{"compound": "rhombohedral PbCaTe₂", "space_group": "R3̄m", "method": "DFT-PBEsol", "static dielectric constant": 27.3}